- AgZn4 in I4/mmm: PET-OMat-S (machine-learned potential) volume 15.6 Å³ per atom
- Mg2TaAlB8 in P6/mmm, neutral Al-on-Ta antisite (Al_Ta), 48-atom cell: mTASK DOS within ~0.4 eV of E_F 0.112 states/eV per atom
- TaRh6Pt5 in Cmmm, (010) facet, 11.6 Å film: r2SCAN+SOC (remark: doubtful: it includes the strain energy of another functional's geometry) surface energy per unit area 2.18 J/m2
- MgZn3O4 in C2/m: DFT-PBEsol volume 12.4 Å³ per atom
- Hf2Ir2Co2InGa in P-4m2, substitutional Tl on the In site (Tl_In), 1 in 4: DFT-PBEsol DOS within ~0.4 eV of E_F 0.475 states/eV per atom, spin polarization near the Fermi level 22.65 %, total spin moment m_s of the cell 8.01 Bohr magnetons, max. atomic spin moment m_s 0.950 Bohr magnetons
- Sc4Pd4SnPb in P4/m: HSEsol+SOC volume 18.6 Å³ per atom
- NiPt in C2/m: hybrid DFT (HSE06) net spin moment 0.71 Bohr magnetons per atom; vs lab value: NiPt (disordered, Fm-3m): saturation moment per atom 0.25 μB (disordered, vibrating sample magnetometer)
- InPd4Sb3, (010) film, about 11 Å thick (on the ordered crystal's own axes): DFT-PBEsol calculated VBM–CBM gap 0.00 eV
- V6SnGe in Pm-3, neutral missing Ge atom (Va_Ge), 32-atom cell: hybrid DFT (HSE06) DOS within ~0.4 eV of E_F 0.792 states/eV per atom
- Zr2AuZn in I4/mmm, substitutional Mg on the Zn site (Mg_Zn), 1 in 8: hybrid DFT (HSE06) energy of substitution 0.57 eV
- HfTa2N in P4/nmm, Sn substituting for Hf, 1 in 8: hybrid DFT (HSE06) energy of substitution 5.45 eV
- Zn4S3Te in P-4m2, substitutional Cd on the Zn site (Cd_Zn) (next to 4 S), 1 in 16: AK13 calculated max. energy gap near E_F 2.461 eV, calculated HOMO-LUMO gap 2.461 eV
- zircon-type YbVO4, substitutional Sr on the Yb site (Sr_Yb), 1 in 6: DFT-PBEsol (remark: 4f moments left out) DOS within ~0.4 eV of E_F 0.458 states/eV per atom, total spin moment m_s of the cell 0.001 Bohr magnetons, max. atomic spin moment m_s 0.000 Bohr magnetons
- CuAu-type NbIr, substitutional Cd on the Nb site (Cd_Nb), 1 in 16: DFT-PBEsol DOS within ~0.4 eV of E_F 0.803 states/eV per atom
- In2NP in P3m1, neutral missing N atom (v_N) (site 3 of 3), 36-atom cell: WC calculated HOMO-LUMO gap 0.000 eV
- IrPdZnSn in I-4m2, (100) facet, 12.4 Å film: DFT (r2SCAN) surface energy per unit area 1.22 J/m2